Simulation summary

Task: estimate the r²SCAN result for Cd2HgSeTe2 (Cm).
Answer: formation energy from the elements -0.49 eV/atom

Task: estimate the r²SCAN result for Zn2SiS4 (Fd-3m).
Answer: formation energy from the elements -0.66 eV/atom